Simulation summary

Q: What does r2SCAN give for Rb3Ag2I5 (Immm) (remark: doubtful: two programs disagree under PBEsol)?
A: The length of lattice vector c is 27.38 angstrom.